Computed values

KNa2CrO4 (space group I-42m), (100) surface, 5.7 Å film by DFT-PBEsol -> surface energy 0.4 J/m²
tellurium(001) surface (space group Pm-3m, #221), 16.2 Å slab by mBEEF -> surface energy 0.2 J/m²
Li9BiSb2 (space group Immm), (001) surface, 20.8 Å film by DFT-HSE06 -> surface energy 0.6 J/m²
MgPb4Se5 (space group C2/m), (100) surface, 12.2 Å film by DFT-HSE06 -> surface energy 0.3 J/m²
MoMn2B4(100) surface (space group Immm, #71), 7.5 Å slab by BEEF-vdW (remark: doubtful: it includes the strain energy of another functional's geometry) -> surface energy 3.1 J/m²
Hf4FePt(101) surface (space group P4/mcc, #124), 6.3 Å slab by vdW-DF3-opt2 (remark: doubtful: it includes the strain energy of another functional's geometry) -> surface energy 2.1 J/m²
Rh3Pt(0001) surface (space group P6_3/mmc, #194), 4.4 Å slab by rev-vdW-DF2 (remark: doubtful: it includes the strain energy of another functional's geometry) -> surface energy 2.1 J/m²
Sc2Ni6Si(0001) surface (space group P-3m1, #164), 10.6 Å slab by DFT-PBEsol -> surface energy 1.8 J/m²